Q: What does PBE+D3(BJ) give for ordered Mg0.5Hg0.5I2 in P21/m?
A: The calculated minimum direct band gap is 1.601 eV.

Task: estimate the PBE0@PBE result for a (001) thin film of aluminum nitride (AlN) (t ≈ 10 Å, outermost Al atoms replaced with In).
Answer: calculated minimum direct band gap 3.133 eV

Task: estimate the DFT (PBE) result for zircon-type ScPO4 in I41/amd.
Answer: calculated minimum direct band gap 4.725 eV

Task: estimate the PBE+D3(BJ) result for ordered MoSe1.4Te0.6 in Cm.
Answer: calculated minimum direct band gap 1.188 eV